Simulation summary

compound  case  functional  remark  result
Zn_2 on single-layer MoTe$_{2}$  lowest form found, unreacted with the surface  rev-vdW-DF2  the same calculation in r2SCAN+rVV10 missed its lab check; a cluster changed between flat and heaped in this method  binding energy per atom against isolated adatoms (positive if bound) 0.06 eV; energy to detach one atom as an isolated adatom 0.11 eV; energy per atom relative to the bulk metal 0.89 eV; binding energy per atom against free atoms (positive if bound) 0.21 eV
cluster of 5 Ti atoms on Ag(111)  lowest form found, unreacted with the surface  r2SCAN+rVV10  this method missed its lab check  binding energy per atom against isolated adatoms (positive if bound) 0.91 eV; energy to detach one atom as an isolated adatom 1.34 eV; energy per atom relative to the bulk metal 1.42 eV; binding energy per atom against free atoms (positive if bound) 3.45 eV; energy to split into adsorbed clusters of 3 and 2 atoms 1.63 eV
Sn_n cluster (n = 4) adsorbed on a 1T-phase SnS$_{2}$ monolayer  lowest form found, unreacted with the surface  rev-vdW-DF2  the same calculation in r2SCAN+rVV10 missed its lab check  binding energy per atom against isolated adatoms (positive if bound) 0.04 eV; energy to detach one atom as an isolated adatom 0.24 eV; energy to split into adsorbed clusters of 2 and 2 atoms 0.59 eV
Nb_6 on NH-terminated TiN(111), NH filling every site of the next N layer  lowest form found, unreacted with the surface  GGA-PBEsol  the same calculation in r2SCAN+rVV10 missed its lab check; a larger cell may hold a lower, longer shape; rests on an intact structure that is metastable against reacting with the surface; a cluster reacted with the surface in this method; an idealized termination; the flat form isn't level  binding energy per atom against isolated adatoms (positive if bound) 0.19 eV; energy to detach one atom as an isolated adatom 0.14 eV; energy per atom relative to the bulk metal 1.76 eV; energy to split into adsorbed clusters of 4 and 2 atoms -0.27 eV; energy to split into adsorbed clusters of 3 and 3 atoms -0.60 eV
5-atom In cluster on bare C54 TiSi$_{2}$, (001) face  lowest form found, unreacted with the surface  r2SCAN+rVV10  this method missed its lab check; rests on an intact structure that is metastable against reacting with the surface; the thin slab distorts; the surface is metastable, as it has a lower form  binding energy per atom against isolated adatoms (positive if bound) 0.27 eV; energy to detach one atom as an isolated adatom 0.36 eV; energy to split into adsorbed clusters of 3 and 2 atoms 0.26 eV
manganese cluster (n = 5) on a bare TiC(100) substrate  lowest form found, unreacted with the surface  GGA-PBEsol  the same calculation in r2SCAN+rVV10 missed its lab check  binding energy per atom against isolated adatoms (positive if bound) 1.05 eV; energy to detach one atom as an isolated adatom 1.00 eV; binding energy per atom against free atoms (positive if bound) 3.51 eV; energy to split into adsorbed clusters of 3 and 2 atoms 2.13 eV
Co_6 on clean α-MoO$_{3}$(010)  lowest form found, unreacted with the surface  GGA-PBEsol  the same calculation in r2SCAN+rVV10 missed its lab check; an atom lies within the surface; may include a change of the surface itself; includes the cost of raising sunken adatoms to the surface  binding energy per atom against isolated adatoms (positive if bound) -0.58 eV; energy to detach one atom as an isolated adatom -1.26 eV
In_n cluster (n = 2) on silylated α-cristobalite SiO$_{2}$(101) (OSiMe3 coverage 2.4 nm⁻², OH coverage 2.4 nm⁻²)  lowest form found, unreacted with the surface  r2SCAN+rVV10  this method missed its lab check; an atom lies within the surface; may include a change of the surface itself; includes the cost of raising sunken adatoms to the surface; the flat form isn't level  binding energy per atom against isolated adatoms (positive if bound) 0.31 eV; energy to detach one atom as an isolated adatom 0.63 eV